Q: What does rev-vdW-DF2 give for As at the Te position in cinnabar-type cadmium telluride [#152] (1/12 substitution) (remark: doubtful: it includes the strain energy of another functional's geometry)?
A: The ΔE_sub is 1.14 eV.

Task: estimate the PET-MAD-S 1.6 (machine-learned potential) result for N at the C position (site 2 of 2) in Si₂CGe [#156] (1/8 substitution).
Answer: ΔE_sub 0.27 eV

Task: estimate the PBEsol result for Pb substituting for Ti (site 1 of 2) in Zr4Ti4N5 [P-4m2] (1 in 8).
Answer: ΔE_sub 2.29 eV

Q: What does PBEsol give for Cd substituting for In in In2GaAlO6 [P-6m2] (1 in 6)?
A: The ΔE_sub is 3.10 eV.

Q: What does PBEsol give for Br at the Te position in PtSeTe [#156] (1/9 substitution)?
A: The ΔE_sub is 0.55 eV.

Task: estimate the PBEsol result for Zn at the Ga position in ordered In₀.₅Ga₀.₅AlO₃ [#146] (1/4 substitution).
Answer: ΔE_sub 2.95 eV

Q: What does PBEsol give for N at the S position in sodium lutetium sulfide [#166] (1/14 substitution)?
A: The ΔE_sub is 3.25 eV.

Task: estimate the MACE-MPA-0 (machine-learned potential) result for Sn substituting for Nb in NbW3Te8 [Pm] (1 in 4) (remark: doubtful: it includes the strain energy of another functional's geometry).
Answer: ΔE_sub 2.21 eV

Task: estimate the PBE+D3 result for Cu at the Hg position in wurtzite mercury sulfide (1/18 substitution) (remark: doubtful: it includes the strain energy of another functional's geometry).
Answer: ΔE_sub 0.85 eV

Q: What does PBEsol give for Ti at the Ga position in GaNaK₂As₂ [#15] (1/4 substitution)?
A: The ΔE_sub is -0.36 eV.

Q: What does PBEsol give for Ga substituting for Sn in Li2ZnSnS4 [I-4] (1 in 4) (remark: doubtful: it includes the strain energy of another functional's geometry)?
A: The ΔE_sub is 0.74 eV.

Q: What does r2SCAN+D3(BJ) give for Ga at the Si position in ordered CdGe₀.₅Si₀.₅O₃ [#146] (1/4 substitution)?
A: The ΔE_sub is 4.61 eV.